Within RPBE on rescaled rev-vdW-DF2 geometries, Br in place of one Ru atom 2.1 Å below the Al/Ru-terminated RuAl(110) surface (remark: the same calculation in rev-vdW-DF2 missed its lab check on pure metals) is found to have a substitution energy (Br taken from gaseous HBr minus ½ H2, Ru returned to solid Ru) of 3.70 eV and a segregation energy (from the like site 4.2 Å deep, negative if this site is favored) of -0.34 eV.
A C atom (bonded to 2 H, N and C; C-N 1.51 Å, C-C 1.52 Å) of intact adsorbed Hf(NEtMe)4 on clean AlN(101̄0) surface (0.59 nm⁻² coverage) was studied in r²SCAN on r²SCAN+rVV10 geometries (remark: partly dissociated, with a bond stretched by over 18%; at best metastable, as a reacted form is lower), where its Bader charge of C (ground state) equals 0.30 e, its Bader charge of C (with the core hole, counting its charge) equals -0.79 e and its adsorbate's gain of Bader electrons with the core hole (which overstates the charge transfer) equals 0.17.
An O atom (bonded to 3 In and 1 Zn; to 3 In without the defect; 3.62 Å from the defect) at an O vacancy holding two H (charge +2; as one H on metal and a hydroxyl; the missing O was bonded to 2 In and 2 Zn; nearest metals In at 2.1 Å, In at 2.2 Å, Zn at 2.6 Å, Zn at 3.1 Å and Zn at 3.2 Å) in amorphous indium gallium zinc oxide with an atomic ratio of In:Ga:Zn = 2:1:3 was studied in r²SCAN (remark: not checked against measurements; a learned potential made the glass; without the cell's charged background, about 0.2 eV higher per unit of positive charge; with the core hole its sign may differ), where its initial-state O 1s binding-energy shift (relative to its element's mean in the defect-free film) equals 0.25 eV and its initial-state O 1s binding-energy shift (relative to the same atom without the defect) equals 0.77 eV.
A defect pair of substitutional Pt and substitutional B in elemental silicon (Si) (total spin moment of 0 μB in the +1 charge state and 1 μB in the 0 charge state) was studied in r²SCAN + one-dimensional multiphonon theory with HSE06 coupling (remark: other routes probably dominate; such values missed their lab check badly, and real capture can be far faster), where its direct multiphonon capture cross-section at 300 K (hole capture at charge 0) equals 1.1e-14 cm².
SiH₃CH₃(ads) → SiH₂CH₃(ads) + H(ads) on NiSi₂(111) (Si termination, Cl precoverage 9.5 nm⁻²) (surface cell area 1.15 nm²) was studied in RPBE//rev-vdW-DF2 (remark: not checked against measurements; the surface itself rearranges; the layer rearranges into a higher form than its reference, and a lower one may exist), where its reaction energy (each species adsorbed separately) equals 1.66 eV.
Within r²SCAN+rVV10, the reaction Si-O + H2 → Si-H + H-O of one molecule with one Si-O bond in non-crystalline Hf₂Si₂O₅N₂ (in the final state after cleaving one typical 1.63 Å bond of a 132° Si–O–Si bridge, attacked Si center with 1 O and 3 N ligands, leaving O linked to 2 Si) (remark: a learned potential made the glass; the attacked bond doesn't fully break) is found to have a distance from the attacked Si to the leaving O of 1.83 Å, a distance from the attacked Si to the molecule's attacking H of 1.49 Å, a distance from the molecule's attacking H to the transferred H of 2.98 Å and a distance from the leaving O to the transferred H of 1.02 Å.
Substitutional Cr on the Al site in alpha-aluminium oxide (space group R3̄c, rhombohedral) (charge -1, spin 2, about C1 symmetry, nucleus: O with 3 Al at 1.79 to 1.91 Å and 1 Cr at 2.04 Å, 2.04 Å from the atom with the most spin) was studied in HSE06, where its isotropic ¹⁷O hyperfine coupling a equals -7.78 MHz, its axial ¹⁷O hyperfine coupling b (A∥ = a + 2b) equals -0.94 MHz, its quadrupole coupling eQVzz/h of ¹⁷O equals 2.37 MHz, its field-gradient asymmetry η equals 0.74, its net spin on the atom (in its Voronoi cell) equals 0.071 electrons and its net s spin on the atom (in its PAW sphere) equals 0.003 electrons.
3C-SiC (F-43m) with Ti on 3.12% of the C sites (1.5×10²¹ cm⁻³) (periodic array of neutral dopants, at the undoped r2SCAN lattice, site symmetry 3m, no spin-orbit coupling) was studied in LAK on r²SCAN geometries (remark: not checked against measurements; the conduction band edge is ill-defined), where its shift on doping of the fourth-lowest level into which the conduction band edge splits equals 0.798 eV and its spectral weight of the fourth-lowest level into which the conduction band edge splits equals 8 %.
Within HSE06-D3(BJ)//r²SCAN+rVV10, the reaction O-H* + Nb(OEt)5 → O-Nb(OEt)4* + EtOH (first ligand exchange) on α-cristobalite SiO₂(101) at a hydroxyl coverage of 4.9 nm⁻² (one OH per silanol Si) (1.63 nm² supercell) is found to have a computed gap of the thin slab with its surface states (before the step) of 7.75 eV, a highest occupied level of the slab (before the step, relative to vacuum) of -9.20 eV, a lowest unoccupied level of the slab (before the step, relative to vacuum) of -1.44 eV, a computed gap of the thin slab with its surface states (after the step, with any gaseous product gone) of 5.55 eV, a highest occupied level of the slab (after the step, with any gaseous product gone, relative to vacuum) of -7.46 eV and a lowest unoccupied level of the slab (after the step, with any gaseous product gone, relative to vacuum) of -1.92 eV.
Within r²SCAN+rVV10 + transition-state theory with a kT/h prefactor, an O vacancy near the interface of SiO₂ on the polar faces of GaN (1.1 Å into the amorphous SiO2 from interface 2, the N face, (000-1), of GaN against SiO2, total charge 0, reaction: Si-Si + H2O → Si-OH + H-Si) (remark: one path at one site in one model; an end point may not be fully relaxed; not checked against measurements) is found to have a log10 of the zero-point-corrected forward rate per second (at 125 °C) of -10.1 and a log10 of the zero-point-corrected forward rate per second (at 400 °C) of -0.5.
Mnᵢ migration in trinickel silicide (Ni₃Si) (space group Pm3̄m, cubic) was studied in r²SCAN, where its Bader charge of Mn (at the transition state) equals 0.23 e, its magnetic moment of Mn (at the transition state) equals 2.63 μB, its relaxation volume (at the transition state) equals 22.4 Å³, its shortest Mn-Ni distance (at the transition state) equals 2.11 Å and its shortest Mn-Si distance (at the transition state) equals 2.24 Å.
solid Y(thd)3(bipy) (molecular crystal, P1̄ symmetry, primitive-cell Z = 2, hypothetical structure with the Dy analogue as template) was studied in PBE0-D4//rev-vdW-DF2 (remark: the same calculation in rev-vdW-DF2 missed its lab check on differences between like compounds; melting and decomposition are ignored; this method overstates metal-organics' vapor pressures, on average over tenfold), where its log10 of the vapor pressure in Pa (25 °C) equals -6.8, its log10 of the vapor pressure in Pa (175 °C) equals 3.1, its log10 of the vapor pressure in Pa (225 °C) equals 5.1, its log10 of the vapor pressure in Pa (275 °C) equals 6.6 and its sublimation temperature at a vapor pressure of 1 Torr equals 427 K.
PF₃-precovered Ir(111) (2.9 PF₃ per nm²) with adsorbed HCHO (surface cell area 1.03 nm²) was studied in optB88-vdW//rev-vdW-DF2 (remark: the same calculation in rev-vdW-DF2 missed its lab check on clean surfaces; an adsorbed state may be short-lived), where its change in adsorption energy from the clean surface (positive if weaker) equals -0.04 eV.
Within optB88-vdW on rev-vdW-DF2 geometries, an ordered monolayer of the amine C8H19N (R-NH2 → RNH2*, R = octyl) on clean Nb(110) (coverage 3.72 molecules nm⁻², 2 per surface cell) (remark: this kind of calculation missed its lab check; such changes were mostly too negative; noisy by about 0.05 eV) is found to have a change in work function on coating of -2.34 eV.
Within optB86b-vdW on r²SCAN geometries, vacancy-mediated Ti diffusion in niobium disilicide (NbSi₂) (space group P6₂22, hexagonal) (Nb-site substitutional–vacancy pair, vacancy also on the Nb site) (remark: the same calculation in r2SCAN missed its lab check; an upper bound) is found to have an activation energy of diffusion at a fixed vacancy concentration of 4.55 eV.
A defect pair of a H interstitial defect and substitutional Sn in germanium (Ge) (at the measured lattice, charge 0, spin 1/2, about C3v symmetry, nucleus: Ge with 1 H at 1.64 Å, 3 Ge at 2.45 Å and 1 Sn at 2.84 Å, 2.84 Å from the atom with the most spin) was studied in PBEsol on HSE06 geometries (remark: this charge is never the stable one; not a gapped ground state in this method; sensitive to the k-mesh), where its net spin on the atom (in its Voronoi cell) equals 0.018 electrons.
Within r²SCAN, BAs (space group F-43m) (in compression along [110], other stresses relaxed) is found to have a strain energy (at 12% compressive strain) of 255.0 meV/atom, a strain energy (at 14% compressive strain) of 359.4 meV/atom, a strain energy (at 16% compressive strain) of 483.1 meV/atom, a strain energy (at 18% compressive strain) of 622.6 meV/atom, a strain energy (at 18.5% compressive strain) of 660.6 meV/atom and a strain energy (at 20% compressive strain) of 768.1 meV/atom.
Within G0W0@ωB97X-D3(BJ)//ωB97X-D3(BJ), gaseous Mo(NtBu)Br2 (name: dibromo(tert-butylimido)molybdenum) (remark: not checked against measurements) is found to have a binding energy of occupied level 19 (counted from the highest, with levels of like energy grouped) of 16.3 eV, a binding energy of occupied level 20 (counted from the highest, with levels of like energy grouped) of 18.5 eV, a binding energy of occupied level 21 (counted from the highest, with levels of like energy grouped) of 23.0 eV, a binding energy of occupied level 22 (counted from the highest, with levels of like energy grouped) of 23.3 eV, a binding energy of occupied level 23 (counted from the highest, with levels of like energy grouped) of 23.6 eV and a binding energy of occupied level 24 (counted from the highest, with levels of like energy grouped) of 27.6 eV.
Within ωB97M-V/C-PCM//B3LYP-D4, the aqueous cleavage of the Y-O bond of Y(OH)F(H2O)-OY(OH)2(H2O) (a cluster model of Y2O3) by HF2⁻ (3 further explicit waters, etchant at 1 mol/L, a path on which the metal first binds the new group) (remark: this method missed its lab check; includes the metal's uptake of water; the metal may hold too few waters; forms with a further bridge, which can be much lower, were left out) is found to have a Gibbs energy of the product complex relative to the separated reactants (25 °C) of -192.0 kJ/mol.
Within LDA on r²SCAN+rVV10 geometries, a shorted capacitor of polar (Pca21) Hf0.5Zr0.5O2 (001) between O-ended RuO2(100) electrodes (8 cation planes thick, ordered alloy, rutile RuO2 strained to fit the film, abrupt single-domain model, polarization counted from cubic fluorite, with 1/2 O removed and 1/2 N added for each outermost cation at its top interface) (remark: not checked against measurements; an electrode reconstructed; sensitive to spin) is found to have a difference between the polarities in the two interfaces' mean electron barrier (polarized up minus down) of 0.41 eV.
Within DD-r²SCAN, a defect pair of substitutional Si on the B site and substitutional S on the N site in c-boron nitride (charge-state-specific ground-state geometry) (remark: the pair may not be bound; not checked against measurements) is found to have a lowest principal value of the elastic dipole (positive if it expands the crystal) (charge +1, Fermi level at the valence band top) of 37.3 eV, a middle principal value of the elastic dipole (positive if it expands the crystal) (charge +1, Fermi level at the valence band top) of 46.0 eV and a highest principal value of the elastic dipole (positive if it expands the crystal) (charge +1, Fermi level at the valence band top) of 46.0 eV.
Within HSE06, Mn on Sn's site in rutile SnO2 (space group P42/mnm) (charge 0, spin 3/2, about D2h symmetry, nucleus: Sn with 6 O at 2.06 to 2.09 Å, 3.69 Å from the atom with the most spin, mean of 4 alike) (remark: the isotropic part lacks core polarization) is found to have a principal ¹¹⁹Sn hyperfine value (smallest in size) of -22.4 MHz, a principal ¹¹⁹Sn hyperfine value (middle in size) of -22.6 MHz and a principal ¹¹⁹Sn hyperfine value (largest in size) of -24.8 MHz.
A C atom (in C6H5CoO; bonded to O and Co, and to Pd of the surface) of the adsorbed product of the step CoCp(CO)2 → Co(C5H5)(CO)* + CO* on clean Pd(111) (0.95 nm⁻² coverage) was studied in RPBE ΔSCF on r²SCAN+rVV10 geometries (remark: its lab check passed, but had no case like this; may be in another magnetic state; the product may have lower forms), where its core-level C 1s binding energy (from the Fermi level, calibrated to one measured line) equals 285.54 eV.
the sublimation 1/2 Hf2(C7H17N2O)2(OEt)6(s) → HfC13H32N2O4(g) (C7H17N2O has SMILES CN(C)CC([O-])CN(C)C) (molecular crystal, space group P-1, 2 formula units per primitive cell, hypothetical packing copied from the Ti analogue, an ordered model of a disordered crystal) was studied in r²SCAN-D4//rev-vdW-DF2 (remark: the same calculation in rev-vdW-DF2 missed its lab check on differences between like compounds), where its static sublimation energy (no vibrations) equals 170.2 kJ/mol and its sublimation enthalpy at 298 K (estimated as the static energy minus 2RT) equals 165.3 kJ/mol.